Task: estimate the rev-vdW-DF2 result for hexagonal BAs in P6_3/mmc (uniaxial [11-20] strain of +1.5%).
Answer: lowest optical phonon at the zone centre (negative if imaginary) 30.86 cm⁻¹

Task: estimate the PET-OMat-S (machine-learned potential) result for SnGe3Si2N8 in Imm2.
Answer: elastic Debye temperature 790.5 K

Q: What does DFT (PBEsol) give for tetragonal Sn2Ni2CuAg3 in P-4m2 (-0.8% (001) biaxial strain)?
A: The density of states within about 0.2 eV of the Fermi level is 0.443 states/eV per atom, the energy relative to the unstrained cell is 0.525 meV/atom and the mean in-plane stress, positive in tension is -0.751 GPa.

Q: What does rVV10 give for trigonal HfSi2C3 in P3m1 (remark: doubtful: it includes the strain energy of another functional's geometry)?
A: The energy of formation is -0.07 eV per atom.